DFT results

At the r2SCAN+rVV10 level, Cu6/(OH + H)/Si(100)-(2×1) (one pair on each dimer, all OH on the same side of the row) (energetically preferred 3D or upright adsorption geometry) (remark: an atom lies within the surface) shows a shortest Cu-Cu distance within the cluster of 2.33 Å, a shortest distance to a surface H atom of 1.67 Å, a net Hirshfeld spin moment on the cluster of 0.0 μB and an adhesion energy against the free cluster frozen in this shape (positive if bound) of 6.30 eV.

At the r2SCAN+rVV10 level, the Cu_4 cluster on a 1T-HfS$_{2}$ monolayer (lowest-energy 2D structure, lying flat) (remark: the flat form isn't level) shows a shortest Cu-Cu distance within the cluster of 2.32 Å, a shortest distance to a surface S atom of 2.19 Å, a net Bader charge on the cluster of 1.00 e, a net Hirshfeld spin moment on the cluster of 0.0 μB and an adhesion energy against the free cluster frozen in this shape (positive if bound) of 3.94 eV.